Q: What does r2SCAN give for trigonal C6HfNb3Ta2 (P3m1, #156)?
A: The N(E) within ~0.4 eV of EF is 0.310 states/eV per atom.

Q: What does HSE06+D3(BJ) give for monoclinic ClY (C2/m, #12)?
A: The N(E) within ~0.4 eV of EF is 0.844 states/eV per atom.

Task: estimate the rVV10 result for monoclinic ordered Sn2Se1.5S1.5 (P2/m, #10).
Answer: N(E) within ~0.4 eV of EF 0.466 states/eV per atom, highest zone-center phonon frequency of the computed cell 237.9 cm-1 and excess enthalpy over a mechanical mixture of R-3m Sn2Se3 and R-3m Sn2S3 6.723 meV atom⁻¹

Q: What does vdW-DF2 give for AgCuSb (P4/nmm)?
A: The N(E) within ~0.4 eV of EF is 0.397 states/eV per atom.

Q: What does r2SCAN give for HfMoTi2S8 (P3m1)?
A: The N(E) within ~0.4 eV of EF is 0.265 states/eV per atom.

Q: What does PBEsol give for orthorhombic SeZr (Pnma, #62) (in the unit cell of TiSe)?
A: The N(E) within ~0.4 eV of EF is 0.365 states/eV per atom.

Q: What does PBEsol give for Co4SnGe7 (P-43m)?
A: The N(E) within ~0.4 eV of EF is 0.534 states/eV per atom, the highest zone-center phonon frequency of the computed cell is 259.9 cm-1 and the excess enthalpy over a mechanical mixture of Fm-3m CoSn2 and Fm-3m CoGe2 is 24.50 meV atom⁻¹.

Q: What does HSE06 give for orthorhombic Co2GeZr (Immm, #71)?
A: The N(E) within ~0.4 eV of EF is 0.266 states/eV per atom, the spin polarization around the Fermi energy is -17.04 % and the largest atomic spin magnetic moment is 1.409 Bohr magnetons.

Task: estimate the AM05 result for trigonal CrNTi2 (P-3m1, #164) (in the unit cell of Hf2CrN).
Answer: N(E) within ~0.4 eV of EF 0.969 states/eV per atom and largest atomic spin magnetic moment 2.850 Bohr magnetons

Task: estimate the HSE06 result for CaPtGeSi2 (Fmm2).
Answer: N(E) within ~0.4 eV of EF 0.241 states/eV per atom

Task: estimate the MS-B86bl result for trigonal CHf6NO (P312, #149).
Answer: N(E) within ~0.4 eV of EF 0.671 states/eV per atom and excess enthalpy over a mechanical mixture of P-31m Hf6N2O and P-31m Hf6C2O -1.672 meV atom⁻¹

Task: estimate the r2SCAN result for monoclinic Cu8NbTaTi2 (C2/m, #12) ((010) plane strained biaxially by +1%).
Answer: N(E) within ~0.4 eV of EF 0.422 states/eV per atom, elastic strain energy 2.787 meV atom⁻¹ and average in-plane normal stress (+ tensile, − compressive) 3.458 GPa

Q: What does optB88-vdW give for AlB2-type NbB2 (P6/mmm)?
A: The N(E) within ~0.4 eV of EF is 0.352 states/eV per atom.

Q: What does AM05 give for orthorhombic CaMn2NP (Cmcm, #63)?
A: The N(E) within ~0.4 eV of EF is 0.702 states/eV per atom, the spin polarization around the Fermi energy is -16.34 % and the largest atomic spin magnetic moment is 0.986 Bohr magnetons.

Task: estimate the optB86b-vdW result for Co2Pd5Pt (I4/mmm).
Answer: N(E) within ~0.4 eV of EF 1.463 states/eV per atom, spin polarization around the Fermi energy -56.09 % and largest atomic spin magnetic moment 2.019 Bohr magnetons

Task: estimate the r2SCAN+SOC result for cubic AlGeMo6 (Pm-3, #200).
Answer: N(E) within ~0.4 eV of EF 0.450 states/eV per atom and excess enthalpy over a mechanical mixture of Pm-3n Mo3Ge and Pm-3n Mo3Al -13.88 meV atom⁻¹

Q: What does LDA (VWN) give for orthorhombic ordered Ta0.5Nb0.5Ni3 (Cmmm, #65)?
A: The N(E) within ~0.4 eV of EF is 0.483 states/eV per atom.

Q: What does PBEsol give for monoclinic CdInTi10 (C2/m, #12) (-3% uniaxial strain parallel to [100])?
A: The N(E) within ~0.4 eV of EF is 1.338 states/eV per atom, the elastic strain energy is 2.655 meV atom⁻¹ and the uniaxial normal stress (compression negative) is -1.427 GPa.

Q: What does r2SCAN give for monoclinic Nb4Si4Ta3Ti (C2/m, #12)?
A: The N(E) within ~0.4 eV of EF is 0.518 states/eV per atom and the highest zone-center phonon frequency of the computed cell is 400.9 cm-1.

Q: What does PBEsol give for C16 FeZr2?
A: The N(E) within ~0.4 eV of EF is 1.089 states/eV per atom and the highest zone-center phonon frequency of the computed cell is 255.0 cm-1.

Task: estimate the HISS result for monoclinic C3Sc2Zr4 (C2/m, #12).
Answer: N(E) within ~0.4 eV of EF 0.424 states/eV per atom, Voigt–Reuss–Hill shear modulus 68.19 GPa, E_VRH 171.8 GPa, highest zone-center phonon frequency of the computed cell 600.2 cm-1, excess enthalpy over a mechanical mixture of R-3m Sc2C and R-3m Zr2C 19.46 meV atom⁻¹ and Hill-averaged Poisson ratio 0.259

Q: What does rSCAN give for hexagonal C2SiTi2V (P63mc, #186)?
A: The N(E) within ~0.4 eV of EF is 0.389 states/eV per atom.

Task: estimate the vdW-DF-cx result for trigonal Al5GaN5P (P3m1, #156) ((0001) plane strained biaxially by +1%).
Answer: N(E) within ~0.4 eV of EF 0.080 states/eV per atom

Q: What does HSE06+D3(BJ) give for monoclinic NbO2 (Cm, #8)?
A: The N(E) within ~0.4 eV of EF is 0.307 states/eV per atom.

Task: estimate the PBEsol result for hexagonal GeLaZn (P-6m2, #187).
Answer: N(E) within ~0.4 eV of EF 0.649 states/eV per atom and highest zone-center phonon frequency of the computed cell 242.8 cm-1

Q: What does HISS give for Pd9Mg2Cd (P-3m1)?
A: The N(E) within ~0.4 eV of EF is 0.572 states/eV per atom.

Q: What does PBEsol give for tetragonal Au4Si (I-42m, #121)?
A: The N(E) within ~0.4 eV of EF is 0.151 states/eV per atom.

Q: What does LDA give for monoclinic NbSe4Y (C2/c, #15) ((010) plane strained biaxially by +2%)?
A: The N(E) within ~0.4 eV of EF is 0.155 states/eV per atom.

Task: estimate the PBEsol result for triclinic AuPdPt2Sr8 (P-1, #2).
Answer: N(E) within ~0.4 eV of EF 0.582 states/eV per atom, Voigt–Reuss–Hill shear modulus 7.43 GPa, E_VRH 19.62 GPa, highest zone-center phonon frequency of the computed cell 129.1 cm-1, excess enthalpy over a mechanical mixture of C2/m Sr4PtPd and C2/m Sr4PtAu 0.455 meV atom⁻¹ and Hill-averaged Poisson ratio 0.320

Q: What does optPBE-vdW give for monoclinic Rh10ScZr (C2/m, #12)?
A: The N(E) within ~0.4 eV of EF is 1.200 states/eV per atom.

Task: estimate the PBEsol result for rhombohedral Pb5Pt6Sn (R32, #155) ((0001) biaxial strain, ε∥ = -2.25%, ε⊥ = 0).
Answer: N(E) within ~0.4 eV of EF 0.425 states/eV per atom, elastic strain energy 18.71 meV atom⁻¹ and average in-plane normal stress (+ tensile, − compressive) -6.606 GPa

Q: What does rVV10 give for monoclinic Nb3S8W (C2/m, #12)?
A: The N(E) within ~0.4 eV of EF is 0.539 states/eV per atom.